DFT results

formula & case & theory & remark & reactive adsorption energy from the gas (negative if exothermic) [eV] \\
\hline
1,3-dimethylimidazol-2-ylidene adsorbed on amorphous SiO2 with 2.1 OSiMe3 and 2.1 OH per nm² & coverage 0.69 per nm², reacted: C5H9N2 (with H from the surface, unbound) & rev-vdW-DF2//r²SCAN+rVV10 & not checked against measurements; one small patch, and a learned potential made the glass; the surface is metastable, as it has a lower form; other products may be lower & -1.60 \\
CF3 on OH/H-terminated Si(100)-(2×1), one of each per dimer, with the OH groups all on one side of the dimer row & coverage 0.85 per nm², reacted: split into CF2 (on Si) and F (on Si), 1 C-F bond opened & HSE06-D3//r²SCAN+rVV10 & not checked against measurements; other products may be lower & -1.97 \\
MoOCl4 adsorbed on amorphous HfO2 with 6.7 OH per nm² & coverage 0.84 per nm², reacted: split into MoOCl3 (on O) and Cl (on Hf), 1 Mo-Cl bond opened & RPBE-D3//r²SCAN+rVV10 & not checked against measurements; one small patch, and a learned potential made the glass; other products may be lower & -1.92 \\